When an ultrathin sheet of PbO is calculated with PBEsol, the CBM effective mass is 0.37 m0.
We ran PBEsol on MgZn2O3 [No. 156] and found that its CBM effective mass is 0.20 m0.
When Al2InGa3As6 [P31m] is calculated with r2SCAN, the CBM effective mass is 0.08 m0.
We ran PBE on NaAsSeTe [No. 160] and found that its CBM effective mass is 0.13 m0.
When Ge2ZrSnO6 [No. 160] ((10-10) in-plane biaxial strain of +2%, no out-of-plane cell relaxation) is calculated with LDA, the CBM effective mass is 0.76 m0.
When ScHf2TaO8 [No. 82] (under biaxial strain of +3% in the (001) plane) is calculated with PBEsol, the CBM effective mass is 1.73 m0.
We ran GLLB-SC on Cd2ZnF6 [No. 71] and found that its CBM effective mass is 0.47 m0.
When LaBiAl2O6 [P42/mcm] is calculated with PBE+D3(BJ), the CBM effective mass is 0.43 m0.
We ran PBE+D3(BJ) on CdBiO2Cl [P21/m] and found that its CBM effective mass is 0.67 m0.
When Hf4SSe7 [No. 8] is calculated with PBE+D3(BJ) (remark: doubtful: the gap is so narrow that the bands may be inverted), the CBM effective mass is 0.43 m0.
We ran PBE on Pb2ZrTiO6 [No. 25] ((001) in-plane biaxial strain of -2.25%, no out-of-plane cell relaxation) (remark: doubtful) and found that its CBM effective mass is 0.95 m0.
We ran PBE on TaO2F [No. 131] (external pressure of 4.5 GPa) (remark: doubtful) and found that its CBM effective mass is 0.55 m0.
We ran PBE on an ultrathin sheet of MoS2 and found that its CBM effective mass is 0.46 m0.
We ran PBEsol on CsMgCl3 [R-3m] and found that its CBM effective mass is 0.40 m0.
When Cs3KRb2Cl3Br3 [No. 35] (under biaxial strain of +2.4% in the (010) plane) is calculated with PBE, the CBM effective mass is 0.36 m0.
When Zr2Sn2S7Se [P3m1] (at 1 GPa) is calculated with PBE, the CBM effective mass is 0.60 m0.